Calculated properties

- Al3CuSc2YGe2 (space group Amm2): r²SCAN volume 18.0 Å³/atom
- BiY2La2Sb (space group Imma): SevenNet-l3i5 (machine-learned potential) volume 31.7 Å³/atom
- Pt2TiZrSe6Te2 (space group Cm): r2SCAN+D3(BJ) volume 23.8 Å³/atom
- Ag2Ga2STe3 (space group C2): PBEsol volume 27.3 Å³/atom